Computed values

We ran DFT-PBEsol on a (101)-oriented surface of Mn5Nb4Ta (#123) (film 8.9 angstroms in thickness) and found that its vacuum work function is 3.96 eV.